r2SCAN run on amorphous InGaZnO4, O atom (bonded to 1 In and 3 Zn; 3.82 Å from the defect) at an O vacancy (charge +2; the missing O was bonded to 1 In, 1 Ga and 2 Zn; nearest metals Zn at 1.9 Å, Ga at 2.4 Å, Zn at 2.5 Å, In at 2.6 Å and Ga at 3.4 Å) (remark: such values missed their lab check; a learned potential made the glass; includes a lasting rearrangement of the glass) finished: ¹⁷O NMR quadrupolar coupling parameter C_Q = -1.67 MHz, EFG asymmetry parameter η = 0.39